First-principles data

Lu1 Mg4 Rh4 Sc1 (122) [Amm2, #38] was studied in r²SCAN, where its surface energy γ equals 1.27 J/m2.
Al1 Ca8 Ga15 O32 [Pm, #6] was studied in r²SCAN, where its donor level depth EC − ED (hydrogenic model) equals 28.36 meV, its aB* of a hydrogen-like donor equals 17.7 Å and its ε_static (point-charge screening) equals 14.2.